{"compound": "monoclinic HfO2", "space_group": "P21/c", "system": "Al on Hf's site next to Nb on Hf's site, charge +1, spin 1/2, about C1 symmetry, nucleus: O with 1 Al at 2.07 Å and 2 Hf at 2.28 to 2.32 Å, with the most spin", "method": "PBEsol on HSE06 geometries", "remark": "a lower, rearranged state exists", "¹⁷O isotropic hyperfine coupling constant [MHz]": -23.6, "A_dip(¹⁷O) (A∥ = A_iso + 2A_dip) [MHz]": -86.3, "electric quadrupole interaction constant eQV_zz/h of O-17 [MHz]": -8.41, "atomic spin population (Voronoi partitioning) [electrons]": 0.595}
{"compound": "alpha-Al2O3", "space_group": "R-3c", "system": "Pt on Al's site, charge -1, spin 1, about C3 symmetry, nucleus: O with 4 Al at 1.81 to 2.01 Å, 4.23 Å from the atom with the most spin, mean of 3 alike", "method": "r²SCAN on HSE06 geometries", "remark": "in a test radical the isotropic part was over 25% off the all-electron value", "¹⁷O isotropic hyperfine coupling constant [MHz]": -2.81, "A_dip(¹⁷O) (A∥ = A_iso + 2A_dip) [MHz]": -0.50}